We ran DFT-PBEsol on a neutral Co-on-Cu antisite in CoCu2Al4 [R-3m] (28-atom cell) and found that its density of states within about 0.4 eV of the Fermi energy is 0.507 states/eV per atom, its spin polarisation near the Fermi level is -12.87 %, its net μ_spin per cell is 2.616 μB and its largest on-site spin moment is 0.681 μB.